crystal & case & functional & remark & ionization energy [eV] \\
\hline
ordered GeS$_{0.5}$Se$_{0.5}$ & nanosheet, +1% biaxial strain in its plane & PBE+SOC & - & 4.88 \\
GaP & nanosheet & PBE & - & 5.32 \\
GaGe2SbS5 & sheet & RPBE & doubtful & 5.36 \\
PtTe2 & sheet & WC & - & 4.79 \\
PdSeO3 & sheet, +3% biaxial strain in its plane & PBEsol & - & 5.49 \\
SbI$_3$ & nanosheet, +0.8% biaxial strain in its plane & LDA & - & 6.08 \\
ZrPtSe2Te2 & sheet & r2SCAN & doubtful & 4.99 \\
TiSSe & nanosheet & rSCAN & - & 6.51 \\
HfTiS$_2$Se$_2$ & nanosheet, +0.8% biaxial strain in its plane & optB86b-vdW & - & 5.81 \\
NiF$_2$ & nanosheet & LDA & - & 7.24 \\
FePTe$_3$ & nanosheet, +4% uniaxial strain in its plane, at right angles to a shortest lattice vector, other dimensions held & PBEsol & - & 4.79 \\
NaNbCl$_6$ & nanosheet, -3% biaxial strain in its plane & HSE06@PBE & - & 8.54 \\
Pt$_4$Tl$_2$Bi$_3$Cl$_3$ & nanosheet & HSE06@PBE & doubtful & 5.71 \\
GeSe & nanosheet, -1.6% uniaxial strain in its plane, at right angles to a shortest lattice vector & optB88-vdW & doubtful & 6.20 \\
WSe$_2$ & nanosheet, on the lattice of WS2 & HSE06@PBE & - & 5.14 \\
VSSe & nanosheet, +1% biaxial strain in its plane & HSE06 & doubtful & 6.69 \\